the reaction CH3CHC(C)O* + O* → CH2CHC(C)O* + OH* on Mo(321); harmonic transition-state theory on rev-vdW-DF2 (remark: this method missed its lab check on barriers); log10 of the forward rate constant in s⁻¹ (200 °C, per site at unit coverages): -0.9; log10 of the forward rate constant in s⁻¹ (300 °C, per site at unit coverages): 1.6; log10 of the forward rate constant in s⁻¹ (400 °C, per site at unit coverages): 3.4; log10 of the backward rate constant in s⁻¹ (300 °C, per site at unit coverages): 1.7
(2×1)-reconstructed Si(100) surface with each dimer atom capped by one F, C atom (in C3H9Si; bonded to 3 H and Si; one of 3 alike) of reacted SiHMe3 (split into C3H9FSi (with F from the slab, with no bond to the surface) and H (on Si)), coverage 0.85 per nm²; HSE06 ΔSCF on r²SCAN+rVV10 geometries (remark: not checked against measurements; other products may be lower); core-level C 1s binding-energy shift (relative to C bonded to 3 H and Si in gaseous SiHMe3): 0.13 eV
Mg-doped tetragonal (P42/nmc) HfO2 with Mg on 6.25% of cation sites and compensating vacancies on 3.12% of O sites, stress-free, one quasi-random Hf30Mg2O62 cell; DFT-PBEsol (remark: not checked against measurements; the tetragonal cell is distorted, and is tetragonal only on average); calculated band gap (counting any defect levels): 4.29 eV
low-density a-InGaZnO4 (ρ = 5.24 g/cm³), 11 non-hydroxyl O atoms (those within 4 Å of the defect) at interstitial H (charge -1; as a hydroxyl; nearest metals Ga at 2.5 Å, In at 2.6 Å, Zn at 2.8 Å, In at 3.0 Å and In at 3.1 Å); DFT-r2SCAN (remark: not checked against measurements; a learned potential made the glass; metals trap two of the electrons, and in HSE06 such forms are almost never as stable as charge +1; without the cell's charged background, about 0.2 eV higher per unit of positive charge); mean initial-state O 1s binding-energy shift (relative to the same atoms without the defect): 0.07 eV
silicon-rich amorphous SiN:H containing 13 at.% hydrogen (modeled as Si52N56H16), one H2O molecule, at one cell's lowest site, centred 2.16 Å from the nearest atom of the undisturbed glass, closest contact H to N 1.86 Å; r²SCAN on r²SCAN+rVV10 geometries (remark: not checked against measurements; the glass is a bond-switching model; for the intact gas, which may also react with the glass); solution energy (from the free gas, negative if bound): -0.47 eV
one Cu-for-Si substitution 4.4 Å deep in tetragonal WSi2(112) with Si termination; rev-vdW-DF2; height of Cu above the clean surface's top atoms: -4.39 Å; displacement of Cu from the lattice site: 0.04 Å; distance from Cu to the nearest Si: 2.53 Å; distance from Cu to the nearest W: 2.67 Å; Bader charge of Cu: -0.17 e; largest displacement of a host atom: 0.41 Å
rock salt GaN with Zn on 25% of the cation sites and Zr on 25% of the cation sites, stress-free, one quasi-random Ga24Zn12Zr12N48 cell; r²SCAN+rVV10 (remark: this method missed its lab check); energy relative to the wurtzite phase: 370.3 meV per formula unit
Au_1 on monolayer MoS2; HSE06+D3(BJ)//r²SCAN+rVV10 (remark: the same calculation in r2SCAN+rVV10 missed its lab check on metal adatoms); adsorption energy from the free atom (negative if bound): -0.940 eV
TiAl3 (I4/mmm), Ge migration by the vacancy mechanism, on Al's site, paired with a vacancy of Al, rich limits set by the pure elements or spontaneous vacancies, ignoring other compounds; optB86b-vdW on r²SCAN geometries (remark: the same calculation in r2SCAN missed its lab check; an upper bound; diffusion in real samples may be far faster); activation energy of diffusion with equilibrium vacancies (Ti-rich): 2.63 eV; activation energy of diffusion with equilibrium vacancies (Al-rich): 3.17 eV
NiCp adsorbed on Ni-terminated δ-Ni2Si(100) (axes b < a < c); rev-vdW-DF2; shortest bond from adsorbate Ni to surface Si: 2.28 Å; shortest bond from adsorbate Ni to surface Ni: 2.43 Å; shortest bond from adsorbate C to surface Ni: 2.06 Å; longest C-C bond length within the adsorbate: 1.48 Å; longest Ni-C bond length within the adsorbate: 2.15 Å
alpha-quartz SiO2 (P3221), Hf on Si's site next to a vacancy of O, charge -1, spin 1/2, about C1 symmetry, nucleus: Si with 4 O at 1.58 to 1.63 Å, 3.23 Å from the atom with the most spin; DFT-HSE06 (remark: a lower, rearranged state exists); net spin on the atom (in its Voronoi cell): 0.009 electrons; net s spin on the atom (in its PAW sphere): 0.001 electrons; net p spin on the atom (in its PAW sphere): 0.002 electrons; net d spin on the atom (in its PAW sphere): 0.001 electrons
AuLi2Ge (F-43m), r2SCAN structure; HSE06 + Boltzmann transport with a constant mean free path (remark: not checked against measurements); transverse orbital magnetoresistance Δρ/ρ (averaged over three axes, with field times mean free path at 100 T nm): 0.61 %; transverse orbital magnetoresistance Δρ/ρ (averaged over three axes, with field times mean free path at 1000 T nm): 20 %; longitudinal orbital magnetoresistance Δρ/ρ (averaged over three axes, with field times mean free path at 100 T nm): 0.66 %; longitudinal orbital magnetoresistance Δρ/ρ (averaged over three axes, with field times mean free path at 1000 T nm): 17 %
bare TiN(100) vs. a-SiO2, σ(OH) = 4.1 nm⁻², initial uptake of tricarbonyl(cycloheptatriene)molybdenum after the inhibitor butylphosphonic acid (100 Pa; a full layer wherever it stays), precursor at 10 Pa; transition-state theory on rev-vdW-DF2//r²SCAN+rVV10 (no better than guessing on published processes) (remark: this method missed its lab check on sticking probabilities; first steps on ideal surfaces, not a film's selectivity; one patch of a glass that a learned potential made; the slab has a lower form; this approach missed its lab check on selectivity; uptake on SiO2 is rough; uptake on TiN(100) is rough); log10 of the uptake rate on TiN(100) over that on SiO2 (150 °C): -93.0; log10 of the uptake rate on TiN(100) over that on SiO2 (250 °C): -75.8; log10 of the uptake rate on TiN(100) over that on SiO2 (350 °C): -64.0
Si vacancy near the interface of HfO2/SiO2 on Si0.75Ge0.25(001) strained to Si, 1.7 Å into the Si0.75Ge0.25 from interface 1, the upper (001) face of Si0.75Ge0.25 against SiO2, at a site bonded to 1 Ge + 3 Si; DFT-HSE06 (remark: one site in one model; a nearby site is lower; a lower state of another sort isn't counted; includes a wider rearrangement of the stack; not converged with the cell's size; an unsure charge correction; this method missed its lab check); transition level above valence band of Si0.75Ge0.25 (0/-4): 0.09 eV; transition level below conduction band of Si0.75Ge0.25 (0/-4): 0.82 eV; transition level above valence band of amorphous SiO2 (0/-4): 4.31 eV; transition level below conduction band of amorphous SiO2 (0/-4): 3.16 eV; transition level above valence band of amorphous HfO2 (0/-4): 3.55 eV; transition level below conduction band of amorphous HfO2 (0/-4): 2.00 eV
amorphous In-Ga-Zn oxide (In:Ga:Zn = 2:1:1), O atom (bonded to 2 In and 1 Zn; 2.97 Å from the defect) at interstitial H (charge -1; as a hydroxyl; nearest metals Zn at 2.4 Å, Zn at 2.5 Å, In at 2.6 Å, In at 2.8 Å and In at 3.0 Å); HSE06 on r²SCAN geometries (remark: such values missed their lab check; a learned potential made the glass; metals trap two of the electrons, and in HSE06 such forms are almost never as stable as charge +1); quadrupole coupling C_Q of ¹⁷O: 5.21 MHz
adsorbate-free Co(0001) surface, ordered monolayer of the phosphonic acid C11H25O4P (R-PO(OH)2 → RPO3H* + ½ H2, R = 11-hydroxyundecyl), 3.17 molecules per nm², 1 per cell; BEEF-vdW on rev-vdW-DF2 geometries (remark: not checked against measurements); reaction energy per molecule (from the uncoated surface and the gas, negative if favourable): -1.92 eV; work function of the uncoated surface: 5.13 eV
disilicon dinitride oxide (Cmc2_1), substitutional Zn on the Si site (Zn_Si), charge -1, spin 1/2, about C1 symmetry, nucleus: O with 2 Si at 1.62 to 1.63 Å, 2.71 Å from the atom with the most spin; PBEsol on HSE06 geometries; isotropic ¹⁷O hyperfine coupling a: -1.98 MHz; axial ¹⁷O hyperfine coupling b (A∥ = a + 2b): -3.86 MHz; quadrupole coupling eQVzz/h of ¹⁷O: -5.05 MHz; net spin on the atom (in its Voronoi cell): 0.022 electrons
the aqueous equilibrium [WO2(OH)2(H2O)2] + C2H5NO2 ⇌ [WO2(C2H4NO2)(OH)(H2O)] + 2 H2O, ligand, in any protonation state: acetohydroxamate; ωB97M-V/C-PCM//B3LYP-D4 with no outer waters (remark: not checked against measurements, and ωB97M-V/SMD's mean absolute error on binding constants is 8.1 log units); log10 of the equilibrium constant at 25 °C: 8.1
bare TiN(100) surface, MoO2Cl2 adsorbed on a full inhibitor layer of pyrrole (bound by pyrrole → C4H4N* + ½ H2; 3.9 per nm²), less one molecule per cell,, 1.78 nm² cell, gas at 10 Pa; transition-state theory on r²SCAN+rVV10 (remark: not checked against measurements; with estimated vibrations); log10 of the equilibrium fractional coverage by the intact molecule, ignoring reactions (400 °C): 0.0
Al-doped polar orthorhombic ZrO2 (Pca2₁) with Al on 6.25% of cation sites and charge-compensating vacancies on 1.56% of O sites, (001) film at -2% biaxial strain, one quasi-random Zr30Al2O63 cell; r²SCAN+rVV10 (remark: not checked against measurements); mean static permittivity (at fixed strain): 26.5; static permittivity normal to the film (at fixed strain): 34.0; mean optical permittivity: 4.96; static permittivity along the long axis a (at fixed strain): 20.4; static permittivity along b (at fixed strain): 25.0; static permittivity along the polar axis c (at fixed strain): 34.0
Al7BN8 (Cm), Mg interstitial (Mg_i), an ordered alloy; DFT-r2SCAN; distance from the Mg atom to its nearest neighbour, N (charge +2): 1.91 Å
a free-standing (001) film of 6 cation layers cut from monoclinic (P21/c) HfO2, with 2 × (O replaced by NH) on each face per 26 Å² cell; r²SCAN+rVV10 (remark: not checked against measurements); mean cation Bader charge in cation layer 1 (counted from the surface, mean of both faces): 2.51 e; mean cation Bader charge in cation layer 2 (counted from the surface, mean of both faces): 2.62 e; mean cation Bader charge in cation layer 3 (counted from the surface, mean of both faces): 2.65 e
AlPt (P2_13), freestanding NW (wire axis ∥ [100], D = 0.95 nm), 24 atoms per repeat, as Al12Pt12; DFT-r2SCAN; mean change in bond length on relaxing from the ideal cut: -1.3 %; largest distance between nuclei across the wire: 8.6 Å
gaseous GeMeF3, name: trifluoro(methyl)germane; PBE0-D3(BJ)//ωB97X-D3(BJ) (remark: not checked against measurements); vertical ionization energy: 12.85 eV; adiabatic ionization energy: 11.83 eV; adiabatic electron affinity: 0.45 eV; anion vertical detachment energy: 2.71 eV
aluminium (Fm-3m), four-layer hexagonal inclusion on (111), both faces together; LDA on r²SCAN geometries (remark: not checked against measurements); fault energy: 297 mJ/m²
rutile-structured TiO2 with Ti-site Hf substitution (1 in 8 f.u.), (110) film at 0% biaxial strain, space group C2/m; r²SCAN+rVV10 (remark: not checked against measurements; for one orientation of the dopants); share of O in the valence band edge: 0.98; share of Ti in the conduction band edge: 0.95
iridium monosilicide (Pnma), V_Ir–O complex; DFT-r2SCAN (remark: not checked against measurements); log10 of the vacancies per host atom needed to trap half of the O (100 °C): -32.1; log10 of the vacancies per host atom needed to trap half of the O (400 °C): -17.7; log10 of the vacancies per host atom needed to trap half of the O (800 °C): -11.1
amorphous Al2O3 with 7.2 OH per nm², isopropanol adsorbed, 1.11 nm² cell; transition-state theory on rev-vdW-DF2//r²SCAN+rVV10 (remark: not checked against measurements; one patch of a glass that a learned potential made; the slab has a lower form); Arrhenius activation energy of molecular desorption (250 °C): 0.99 eV; log10 of the rate constant of molecular desorption in s⁻¹ (150 °C): 5.5; log10 of the rate constant of molecular desorption in s⁻¹ (250 °C): 7.7; log10 of the rate constant of molecular desorption in s⁻¹ (350 °C): 9.2; log10 of the rate constant of molecular desorption in s⁻¹ (450 °C): 10.3
gaseous SiH2Br2, name: dibromosilane; ωB97M-V//ωB97X-D3(BJ); Br 4p share of the orbital emptied by vertical ionization: 99 %; root-mean-square radius of the orbital emptied by vertical ionization: 2.2 Å
adsorbate-free Cu(100) surface, ordered monolayer of the carboxylic acid C9H18O2 (R-COOH → RCOO* + ½ H2, R = octyl), 4.51 molecules per nm², 2 per cell; optB88-vdW on rev-vdW-DF2 geometries (remark: not checked against measurements); reaction energy per molecule (from the uncoated surface and the gas, negative if favourable): -1.91 eV
wurtzite zinc monoxide, substitutional Ru on the Zn site (Ru_Zn), charge +1, spin 5/2, about C3v symmetry, nucleus: O with 4 Zn at 1.97 to 2.01 Å, 3.19 Å from the atom with the most spin; r²SCAN on HSE06 geometries (remark: in a test radical the isotropic part was over 25% off the all-electron value); isotropic ¹⁷O hyperfine coupling a: -0.75 MHz; axial ¹⁷O hyperfine coupling b (A∥ = a + 2b): -0.40 MHz
amorphous In2O3, In atom (neighbours O at 2.05, 2.10, 2.13, 2.15 and 2.27 Å; nearest metal In at 3.15 Å; 4.4 Å from the defect) at an O vacancy (charge +1; the missing O was bonded to 3 In; nearest metals In at 1.9 Å, In at 2.0 Å, In at 2.9 Å, In at 3.6 Å and In at 3.7 Å); DFT-r2SCAN (remark: a learned potential made the glass; it may ionize in a larger cell; this form is never the stable one in HSE06); net s spin on the atom (in its PAW sphere): 0.004 electrons; net p spin on the atom (in its PAW sphere): 0.003 electrons; net d spin on the atom (in its PAW sphere): 0.001 electrons